| Formula | System | Theory | Remark | Shortest bond length Hf-O [Å] | Longest bond length Hf-O [Å] | Bond length Hf-O (to the adsorbate) [Å] |
|---|---|---|---|---|---|---|
| amorphous HfO2 with 6.7 F atoms/nm² | surface Hf atom (bonded to 6 O, and to O of the adsorbate; 3.8 Å below the adsorbate-free surface's top heavy atom) beside reacted MoO2Cl2 (split into ClMoO2 (on Hf and O) and Cl (on Hf)), coverage 0.84 per nm² | r2SCAN+rVV10 | one small patch, and a learned potential made the glass; the surface is metastable, as it has a lower form; other products may be lower | 2.00 | 2.26 | 2.27 |